crystal	symmetry	system	method	remark	result
monoclinic HfO2	P21/c	Sc on Hf's site next to W on Hf's site, charge +2, spin 1/2, about C1 symmetry, nucleus: Sc with 7 O at 2.09 to 2.30 Å, part of the defect, 2.18 Å from the atom with the most spin	r2SCAN on HSE06 geometries	-	Voronoi atomic spin population ρ -0.009 electrons
diamond-cubic Ge	Fd-3m	complex formed by a single vacancy and a H interstitial defect (Vac_Ge–H_i), at the measured lattice, charge 0, spin 1/2, about Cs symmetry, nucleus: Ge with 4 Ge at 2.44 to 2.49 Å, 5.89 Å from the atom with the most spin, mean of 2 alike	PBEsol on HSE06 geometries	probably depends on the cell's size; sensitive to the k-mesh	Voronoi atomic spin population ρ 0.030 electrons
diamond cubic Si	-	complex formed by substitutional Bi and substitutional C (BiSi–CSi), charge 0, spin 1/2, about C3v symmetry, nucleus: Si with 4 Si at 2.35 to 2.36 Å, 5.6 Å from the atom with the most spin, mean of 3 alike	r2SCAN on HSE06 geometries	-	Voronoi atomic spin population ρ 0.009 electrons
bixbyite Y2O3	-	Ni at the Y position (NiY), charge 0, spin 1/2, on the Y site with 6 O at a mean 2.28 Å, about Ci symmetry, nucleus: Y with 6 O at 2.24 to 2.34 Å, 3.4 Å from the atom with the most spin, mean of 2 alike	DD-PBE0 on HSE06 geometries	-	Voronoi atomic spin population ρ 0.002 electrons
wurtzite GaN	P63mc	Sc on Ga's site next to Zn on Ga's site, charge 0, spin 1/2, about Cs symmetry, nucleus: Ga with 4 N at 1.94 to 1.95 Å, 4.43 Å from the atom with the most spin, mean of 2 alike	DD-PBE0 on HSE06 geometries	-	Voronoi atomic spin population ρ 0.000 electrons
zinc-blende GaAs	F-43m	S on As's site next to a vacancy of Ga, charge -1, spin 1/2, about Cs symmetry, nucleus: As with 4 Ga at 2.45 to 2.47 Å, 4.16 Å from the atom with the most spin, mean of 2 alike	DD-PBE0 on HSE06 geometries	-	Voronoi atomic spin population ρ 0.026 electrons
4H-SiC	-	complex formed by C on the Si site and vanadium at the Si position, 4H polytype, charge -1, spin 1, on the quasi-cubic site of Si and the quasi-cubic site of Si, about C1 symmetry, nucleus: Si with 4 C at 1.83 to 1.90 Å, 3.13 Å from the atom with the most spin	HSE	-	Voronoi atomic spin population ρ 0.010 electrons; s-projected spin magnetization within the atom's PAW sphere 0.004 electrons; atomic p spin population ρp (PAW sphere) 0.005 electrons; atomic d spin population ρd (PAW sphere) -0.001 electrons
HfSiO4	I41/amd	Co on Hf's site, charge +1, spin 3, about C1 symmetry, nucleus: Hf with 8 O at 2.07 to 2.28 Å, 3.87 Å from the atom with the most spin	HSE	a lower, rearranged state exists; the ground state is unsure	Voronoi atomic spin population ρ -0.011 electrons; s-projected spin magnetization within the atom's PAW sphere -0.001 electrons; atomic p spin population ρp (PAW sphere) -0.001 electrons; atomic d spin population ρd (PAW sphere) -0.011 electrons
B4 ZnO	-	complex formed by Ag at the Zn position and Li at the Zn position (AgZn–LiZn), charge -1, spin 1/2, about Cs symmetry, nucleus: Ag with 4 O at 2.02 to 2.31 Å, part of the defect and with the most spin	HSE	-	Voronoi atomic spin population ρ 0.435 electrons; s-projected spin magnetization within the atom's PAW sphere 0.006 electrons; atomic p spin population ρp (PAW sphere) 0.002 electrons; atomic d spin population ρd (PAW sphere) 0.402 electrons
monoclinic ZrO2	-	complex formed by C at the O position and C at the O position (CO–CO), charge -1, spin 1/2, on the O site with 4 Zr at a mean 2.21 Å and the O site with 3 Zr at a mean 2.09 Å, about C1 symmetry, nucleus: Zr with 5 O at 2.04 to 2.51 Å and 2 C at 2.14 to 2.18 Å, 2.18 Å from the atom with the most spin	HSE	this charge is never the stable one	Voronoi atomic spin population ρ 0.018 electrons; atomic d spin population ρd (PAW sphere) 0.009 electrons; f-orbital spin population in the atom's PAW sphere 0.001 electrons
zinc-blende SiGe	-	Fe at the Si position (FeSi), an ordered alloy, charge 0, spin 2, about C3v symmetry, nucleus: Fe with 4 Ge at 2.42 to 2.47 Å, part of the defect and with the most spin	HSE	-	Voronoi atomic spin population ρ 3.735 electrons; s-projected spin magnetization within the atom's PAW sphere 0.030 electrons; atomic p spin population ρp (PAW sphere) 0.093 electrons; atomic d spin population ρd (PAW sphere) 3.351 electrons
A-La2O3	-	complex formed by F at the O position and an O vacancy defect (FO–VO), charge -2, spin 3/2, on the O site with 6 La at a mean 2.73 Å and the O site with 4 La at a mean 2.39 Å, about Cs symmetry, nucleus: La with 5 O at 2.35 to 3.02 Å and 1 F at 2.91 Å, with the most spin, mean of 2 alike	DD-PBE0 on HSE06 geometries	the ground state is unsure	Voronoi atomic spin population ρ 0.382 electrons